Computed values

Q: What does DFT-r2SCAN give for Hf<sub>4</sub>Te<sub>3</sub>Se [C2, No. 5]?
A: The density is 10.89 g/cm³, the mean distance to the nearest neighbour is 2.811 Å, the lattice constant a is 5.274 Å, the lattice constant b is 12.90 Å, the lattice constant c is 5.270 Å and the β of the conventional cell is 90.03 °.

Task: estimate the DFT-HSE06 result for BaAl<sub>2</sub>Ti<sub>2</sub>O<sub>8</sub>(10-11) surface [P-3, No. 147] (12.3 Å film).
Answer: surface energy 0.79 J/m²

Q: What does r2SCAN+D3(BJ) give for the Bi<sub>Se</sub> defect in NbW<sub>3</sub>S<sub>6</sub>Se<sub>2</sub> [Imm2, No. 44] (1 in 4)?
A: The density of states within about 0.4 eV of the Fermi level is 0.351 states/eV per atom.

Task: estimate the r2SCAN+D3(BJ) result for a nanosheet of BiSbTe<sub>3</sub> [R3m, No. 160] (2 layers) (remark: doubtful).
Answer: ionization energy 5.11 eV

Task: estimate the r2SCAN+SOC result for the Va<sub>Al</sub>[0] defect in YPd<sub>3</sub>Al<sub>2</sub> [P6<sub>3</sub>/mmc, No. 194] (36-atom cell, from the pure elements) (remark: doubtful: it includes the strain energy of another functional's geometry).
Answer: formation energy 2.36 eV

Q: What does DFT-PBEsol give for the Ga<sub>i</sub>[0] defect in In<sub>2</sub>GaAlP<sub>4</sub> [Amm2, No. 38] (32-atom cell, from the pure elements)?
A: The formation energy is 2.99 eV.

Task: estimate the DFT-PBEsol result for the Al<sub>Rh</sub>[0] defect in RuRhCoAl [P3m1, No. 156] (36-atom cell).
Answer: density of states within about 0.4 eV of the Fermi level 0.978 states/eV per atom, spin polarisation near the Fermi level -12.28 % and largest spin moment on one atom 1.691 μB

Task: estimate the DFT-r2SCAN result for P substituting for Sn in Sn2TiO4 [P42/mbc] (1 in 8).
Answer: substitution energy 0.39 eV

Q: What does AM05 give for the P<sub>C</sub> defect in Mg<sub>2</sub>Ti<sub>4</sub>CN [P-3m1, No. 164] (1 in 4)?
A: The density of states within about 0.4 eV of the Fermi level is 0.729 states/eV per atom.

Q: What does HLE17 give for SrRu<sub>2</sub>O<sub>6</sub> [P-31m, No. 162]?
A: The theoretical gap between filled and empty levels is 0.000 eV.

Task: estimate the r2SCAN+D3(BJ)-ATM result for the (11-20) surface of SrRh2O6 [P-31m] (7.8 Å film).
Answer: magnetic moment 0.15 μB per atom

Q: What does SevenNet-l3i5 (machine-learned potential) give for Rh<sub>5</sub>CuAl<sub>4</sub>(110) surface [P4/mmm, No. 123] (6.3 Å film)?
A: The surface energy is 1.74 J/m².